First-principles data

| Crystal | Case | Theory | Remark | Result |
|---|---|---|---|---|
| hydroxylated (101) surface of α-cristobalite SiO₂, 4.9 OH nm⁻², all single silanols | reaction O-H* + BCl3 → O-BCl2* + HCl (first ligand exchange), periodic surface cell, 1.63 nm² | rev-vdW-DF2//r2SCAN+rVV10 | r2SCAN+rVV10 missed its lab check on barriers; a lower path may exist; other bonds change too | apparent barrier referenced to separated reactants -0.23 eV; barrier for the back reaction of the adsorbed products 0.75 eV |
| clean W(110) | reaction Hf(NMe2)4 → C8H23HfN4* + H* (by C-H scission; Hf(NMe2)4 = tetrakis(dimethylamido)hafnium) at a full inhibitor layer of 1-hexyne (bound by BuCCH → C6H9* + ½ H2; 5.4 per nm²), simulation cell cross-section 1.48 nm² | optB88-vdW//r2SCAN+rVV10 | not checked against measurements; from a constrained structure, not a true saddle | transition-state energy referenced to the reactants at infinite separation 4.26 eV; activation barrier relative to the adsorbed state 5.10 eV; inhibitor-induced shift in transition-state energy (inhibited minus uninhibited surface, each at its best site) 7.18 eV |
| amorphous Si3N4 with 4.3 NH2 and 4.3 NH per nm² | reaction N-H* + Ru(tmm)(CO)3 → N-Ru(CO)3(tmm·H)* (Ru(tmm)(CO)3 = tricarbonyl(trimethylenemethane)ruthenium) at a full inhibitor layer of benzotriazole (bound by benzotriazole + NH2* → C6H4N3* + NH3; 3.4 per nm²), 1.16 nm² cell | rev-vdW-DF2//r2SCAN+rVV10 | not checked against measurements; a higher saddle may lie on the way; from a constrained structure, not a true saddle; its edge-sharing tetrahedra may be unusually reactive; one patch of a glass that a learned potential made; the slab has a lower form; the true top may be higher | transition-state energy referenced to the reactants at infinite separation 2.49 eV; activation barrier relative to the adsorbed state 3.00 eV; inhibitor-induced shift in transition-state energy (inhibited minus uninhibited surface, each at its best site) 2.10 eV |
| clean Ru(0001) | reaction HfCp(OMe)3 → C8H13HfO3* + H* (by C-H scission; HfCp(OMe)3 = (cyclopentadienyl)trimethoxohafnium) at a full inhibitor layer of aniline (bound by aniline → C6H6N* + ½ H2; 1.9 per nm²), less one molecule per cell,, simulation cell cross-section 1.57 nm² | rev-vdW-DF2//r2SCAN+rVV10 | not checked against measurements | transition-state energy referenced to the reactants at infinite separation -1.03 eV; activation barrier relative to the adsorbed state 0.34 eV; inhibitor-induced shift in transition-state energy (inhibited minus uninhibited surface, each at its best site) 0.81 eV; reaction energy to the adsorbed products, relative to the separated reactants -2.07 eV |
| amorphous HfO₂ with 6.7 OH per 100 Å² of surface | reaction O-H* + Hf(MeCp)2Me2 → O-Hf(MeCp)Me2* + MeCpH (Hf(MeCp)2Me2 = dimethylbis(methylcyclopentadienyl)hafnium) at a full inhibitor layer of acetic acid (bound by AcOH + OH* → C2H3O2* + H2O; 6.7 per nm²), less one molecule per cell,, simulation cell cross-section 1.19 nm² | optB88-vdW//r2SCAN+rVV10 | not checked against measurements; a higher saddle may lie on the way; a surface atom is drawn up, over an unknown barrier; from a constrained structure, not a true saddle; one patch of a glass that a learned potential made; the true top may be higher | transition-state energy referenced to the reactants at infinite separation 1.29 eV; activation barrier relative to the adsorbed state 2.33 eV; inhibitor-induced shift in transition-state energy (inhibited minus uninhibited surface, each at its best site) 1.49 eV |
| amorphous Al₂O₃ with 7.2 OH per 100 Å² of surface | reaction O-H* + MoCl5 → O-MoCl4* + HCl at a full inhibitor layer of acetylacetone (enol) (bound by Hacac + OH* → C5H7O2* + H2O; 3.6 per nm²), less one molecule per cell,, simulation cell cross-section 1.11 nm² | HSE06-D3(BJ)//r2SCAN+rVV10 | not checked against measurements; one patch of a glass that a learned potential made; the slab has a lower form; the top may be a constrained point on the way into the layer | transition-state energy referenced to the reactants at infinite separation -0.37 eV; inhibitor-induced shift in transition-state energy (inhibited minus uninhibited surface, each at its best site) 1.08 eV |
| clean Cu(111) | reaction HfCpCl3 → Hf(C5H5)Cl2* + Cl* (HfCpCl3 = trichloro(cyclopentadienyl)hafnium) at a full inhibitor layer of acetylacetone (enol) (bound by Hacac → C5H7O2* + ½ H2; 2.7 per nm²), less one molecule per cell,, simulation cell cross-section 1.48 nm² | r2SCAN+rVV10 | not checked against measurements; the inhibitors move aside, over an unknown barrier | transition-state energy referenced to the reactants at infinite separation -1.06 eV; activation barrier relative to the adsorbed state 0.06 eV; inhibitor-induced shift in transition-state energy (inhibited minus uninhibited surface, each at its best site) 0.03 eV; reaction energy to the adsorbed products, relative to the separated reactants -1.24 eV |